gas-phase reaction [Zr(OEt)4]2 → 2 Zr(OEt)4 / ωB97M-V//PBE0-D3(BJ) (remark: not checked against measurements) / dissociation enthalpy (T = 298 K): 161.1 kJ/mol / ΔG_rxn at 298 K and 1 bar: 87 kJ/mol / ΔG_rxn at 500 K and 1 bar: 38 kJ/mol / ΔG_rxn at 700 K and 1 bar: -9 kJ/mol
gas-phase reaction [TaBr5]2 → 2 TaBr5 / PBE0-D3(BJ) (remark: not checked against measurements) / dissociation enthalpy (T = 298 K): 60.2 kJ/mol / reaction entropy at 298 K and 1 bar: 196 J/(mol K)
gas-phase reaction [AlMe2(OtBu)]2 → 2 AlMe2(OtBu) / PBE0-D3(BJ) (remark: not checked against measurements) / dissociation enthalpy (T = 298 K): 260.6 kJ/mol / reaction entropy at 298 K and 1 bar: 252 J/(mol K)
gas-phase reaction [MoBr4]2 → 2 MoBr4 / PBE0-D3(BJ) (remark: not checked against measurements; a ground state's spin is unsure) / dissociation enthalpy (T = 298 K): 47.8 kJ/mol / reaction entropy at 298 K and 1 bar: 171 J/(mol K)
gas-phase reaction [ZnMeI]2 → 2 ZnMeI / r²SCAN-D4//PBE0-D3(BJ) (remark: not checked against measurements) / dissociation enthalpy (T = 298 K): 55.5 kJ/mol
the gas-phase reaction [Bi(OtBu)3]2 → 2 Bi(OtBu)3 / ωB97M(2)//PBE0-D3(BJ) (remark: not checked against measurements) / dissociation enthalpy (T = 298 K): 65.9 kJ/mol
gas-phase reaction [InFCl2]2 → 2 InFCl2 / ωB97M-V//PBE0-D3(BJ) / dissociation enthalpy (T = 298 K): 196.6 kJ/mol / ΔG_rxn at 298 K and 1 bar: 139 kJ/mol / ΔG_rxn at 500 K and 1 bar: 98 kJ/mol / ΔG_rxn at 700 K and 1 bar: 56 kJ/mol
the gas-phase reaction [Ti(iPr)4]2 → 2 Ti(iPr)4 / PBE0-D3(BJ) (remark: not checked against measurements; the dimer is a loose pair) / dissociation enthalpy (T = 298 K): 24.6 kJ/mol / reaction entropy at 298 K and 1 bar: 193 J/(mol K)